Simulation summary

crystal; symmetry; case; theory; remark; result
methylated amorphous SiO2 (a model of SiOCH), with 2.8 Si-CH3 and 1.4 OH per nm², carrying the product of Ru(chd)(CO)3 → Ru(chd)(CO)2* + CO; -; reaction Ru(chd)(CO)2* + H2 → Ru(chd)(CO)(H2)* + CO, 1.45 nm² periodic slab model; optB88-vdW//r2SCAN+rVV10; "not checked against measurements; an approximate top, which may be no true saddle; an unconfirmed saddle; one patch of a glass that a learned potential made; the slab may have a lower form"; "activation barrier relative to the adsorbed state 1.44 eV; ETS − E(separated reactants) 1.31 eV"
InGaZnO4 (IGZO); P2/m; Mn_Ga, no cation disorder, net spin moment per supercell 4 μB in charge state 0 and 5 μB in charge state -1; DD-r2SCAN + one-dimensional multiphonon theory with HSE06 coupling; "other routes probably dominate; such values missed their lab check badly, and real capture can be far faster"; direct MPE hole capture cross section at 300 K (initial charge -1) 1.6e-22 cm²
amorphous HfO2 with 6.7 OH per nm²; -; "reaction O-H* + HfCp(NMe2)3 → O-Hf(C5H5)(NMe2)2* + HNMe2 (HfCp(NMe2)3 = (cyclopentadienyl)tris(dimethylamido)hafnium) at a full inhibitor layer of benzenethiol (bound by PhSH + OH* → C6H5S* + H2O; 4.2 per nm²), 1.19 nm² cell, gas at 10 Pa"; transition-state theory on ωB97M-V//r2SCAN+rVV10; "not checked against measurements; a higher saddle may lie on the way; a surface atom is drawn up, over an unknown barrier; an unconfirmed saddle; one patch of a glass that a learned potential made; the separated products may be too high; with estimated vibrations"; "log10 of the net turnover frequency in s⁻¹ at 150 °C, neglecting competing reactions -32.3; log10 of the net turnover frequency in s⁻¹ at 250 °C, neglecting competing reactions -27.5; log10 of the net turnover frequency in s⁻¹ at 350 °C, neglecting competing reactions -24.2"
diamond cubic Si; Fd-3m; interstitial vanadium (V, which isn't a vacancy), charge +2, spin 3/2, about Td symmetry, nucleus: Si with 4 Si at 2.34 to 2.42 Å and 1 V at 2.48 Å, 2.48 Å from the atom with the most spin, mean of 4 alike; DFT-HSE06; the isotropic part lacks core polarization; "²⁹Si HFC Axx (principal value of smallest magnitude) 16.6 MHz; intermediate-magnitude principal value of the ²⁹Si hyperfine tensor 16.6 MHz; largest-magnitude principal value of the ²⁹Si hyperfine tensor 16.7 MHz"
decomposition of adsorbed CH3NC(CH2)NCH to adsorbed CH3NCCH2 and adsorbed HCN on the Ru(10-11) surface; -; -; rev-vdW-DF2; not checked against measurements; reaction energy for separately adsorbed reactants and products -0.98 eV
F_ad on Mo(110); -; -; rev-vdW-DF2; this method missed its lab check on binding energies; "free energy of adsorption with harmonic vibrational contributions at 200 °C and 10 Pa -4.17 eV; free energy of adsorption with harmonic vibrational contributions at 300 °C and 10 Pa -3.96 eV; free energy of adsorption with harmonic vibrational contributions at 400 °C and 10 Pa -3.75 eV"